First-principles data

[harmonic transition-state theory on optB88-vdW//rev-vdW-DF2] reaction Rh(EtCp)(cod)* → Rh(cod)* + (EtCp)* on Rh(111) precovered with 1.3 (EtCp) per nm², 1.57 nm² cell, cod: 1,5-cyclooctadiene (remark: the same calculation in rev-vdW-DF2 missed its lab check on clean surfaces' barriers; the path may rise further; any barrier to entering the layer is left out; only an estimate, as no saddle converged; may be too fast, as any rise to the separated fragments isn't counted): log10 of the reactive sticking coefficient at 300 °C, neglecting site blocking by the layer = -0.8
[harmonic transition-state theory on optB88-vdW//rev-vdW-DF2] the reaction N2H4* → 2 NH2* on Ru(10-15) precovered with 8.9 NH per nm², 1.35 nm² cell (remark: the same calculation in rev-vdW-DF2 missed its lab check on clean surfaces' barriers; the layer rearranges into a higher form than its reference, and a lower one may exist; any barrier to entering the layer is left out): log10 of the reactive sticking coefficient at 300 °C, neglecting site blocking by the layer = -0.4
[harmonic transition-state theory on r²SCAN+rVV10//rev-vdW-DF2] reaction MoH2(EtCp)2* → MoH2(cyclo[C(CH2CH2)CHCHCHCH])(EtCp)* + H* on Mo(110) precovered with 9.1 CO per nm², in-plane cell area 1.75 nm² (remark: the same calculation in rev-vdW-DF2 missed its lab check on clean surfaces' barriers; the barrier may be far too high, as the path may not begin at the reactant's lowest pose; may be too fast, as any rise to the separated fragments isn't counted): log10 of the reactive sticking coefficient at 300 °C, neglecting site blocking by the layer = 0.0